| Formula | Symmetry | System | Functional | Remark | Result | measured |
|---|---|---|---|---|---|---|
| ordered Sn0.1Si0.4Ge0.5 | R3m | +1% biaxial strain in the (11-20) plane | DFT (PBE) | - | strain perpendicular to the (11-20) plane -0.507 % | - |
| nickel(II) stannate | R3c | - | hybrid DFT (HSE06) | - | calculated minimum direct energy gap 3.032 eV; largest on-site spin moment 1.697 μB | - |
| BeSe | P63/mmc | - | GFN1-xTB (tight binding) | - | bulk elastic modulus 100 GPa | BeSe (zincblende, F-43m): bulk modulus 92 GPa |
| ZrSi3C2Ge2 | P3m1 | - | DFT (PBE) | - | cell volume per atom 15.3 A^3/atom | - |
| PbSe | - | sheet, +1.2% biaxial strain in its plane | PET-OMAD-S (machine-learned potential) | without LO-TO splitting | ω_max(Γ) 168 cm^-1 | - |
| ordered ZnSe0.4Te0.6 | R3m | +1% biaxial strain in the (10-10) plane | Stillinger-Weber (force field) | - | strain energy per atom 1.756 meV/atom; half-trace of the in-plane stress tensor (compression negative) 1.063 GPa | - |
| h-boron nitride | - | +1.6% uniaxial strain along [11-20] | rev-vdW-DF2 | - | strain energy per atom 5.719 meV/atom; axial stress under uniaxial loading (tensile positive) 12.92 GPa | - |
| iron trichloride | Pm-3m | - | DFT (PBE) | - | magnetic moment 0.00 μB per atom | - |
| Ga2YLaO6 | P4/mmm | - | DFT (PBEsol) | - | unit cell dimension a 3.829 Å; c 7.653 Å; calculated density 6.855 g/cm3; mean nearest-neighbour distance 2.064 Å; shortest O–X distance (X in the first shell) 1.888 Å; longest O bond length in the first coordination shell 1.938 Å | - |
| Bi2TeO6 | R-3 | - | HSE06@PBE | - | calculated minimum direct energy gap 4.098 eV | - |
| Na3Cl2Br | P-6m2 | -3% biaxial strain in the (0001) plane | DFT (r2SCAN) | - | strain energy per atom 8.873 meV/atom; half-trace of the in-plane stress tensor (compression negative) -1.882 GPa | - |
| VTi3O8 | C2/m | - | SCAN | - | largest on-site spin moment 0.962 μB | - |
| ordered ReS0.5Se1.5 | P3m1 | - | DFT (LDA) | - | density of electronic states g(E) within roughly 0.2 eV on either side of the Fermi level 0.673 states/eV per atom | - |
| WV6Mg4O16 | I-43m | - | PBE+U | - | magnetic moment 0.44 μB per atom | - |
| Te2SeO9 | P-3m1 | - | PBE+D3(BJ) | doubtful | density of electronic states g(E) within roughly 0.4 eV on either side of the Fermi level 0.375 states/eV per atom | - |
| CuPbK2I6 | Fm-3m | - | revPBE | doubtful | density of electronic states g(E) within roughly 0.2 eV on either side of the Fermi level 0.479 states/eV per atom | - |
| titanium monoaluminide | P-6m2 | -1% biaxial strain in the (0001) plane | DFT (LDA) | without LO-TO splitting | ω_max(Γ) 349 cm^-1 | - |
| titanium(IV) oxide | Fm-3m | on the lattice of ZrO2 | MS2 | - | direction-averaged hole mass m_h (harmonic mean) 0.578 m₀ | unstrained TiO2 (anatase, I41/amd): hole mass 0.8 m_e |
| Cs2SnBr3I3 | Fmm2 | - | MS2 | - | calculated VBM–CBM gap 0.74 eV | Cs2SnBr3I3 (cubic, Fm-3m): band gap 1.43 eV |
| Ta2ScLaO8 | Cm | +1% biaxial strain in the (001) plane | DFT (PBEsol) | - | calculated VBM–CBM gap 3.26 eV | - |
| ordered AlSe0.5S0.5 | P6_3mc | - | r2SCAN+D3(BJ) | - | calculated minimum direct energy gap 2.720 eV | - |
| magnesium metastannate | R32 | on the lattice of CdSnO3 | DFT (PBEsol) | - | mean nearest-neighbour distance 2.140 Å; average nearest-neighbor distance at the 6-coordinate Mg site 2.257 Å | - |
| LaBN2 | P-1 | +3% biaxial strain in the (010) plane | DFT (PBEsol) | - | direction-averaged hole mass m_h (harmonic mean) 2.181 m₀; strain energy per atom 15.78 meV/atom; half-trace of the in-plane stress tensor (compression negative) 6.596 GPa | - |
| Nb4ZrC2N3 | R3m | - | PET-MAD-S 1.6 (machine-learned potential) | without LO-TO splitting | ω_max(Γ) 613 cm^-1 | - |